Computed values

Within LAK on r2SCAN geometries, a Zn atom (bonded to 4 O at 1.95 to 2.15 Å) in amorphous In-Ga-Zn oxide (In:Ga:Zn = 1:3:2) (defect-free, quenched sample 7) (remark: such values missed their lab check; a learned potential made the glass) is found to have a zinc-67 quadrupolar coupling C_Q of 22.1 MHz.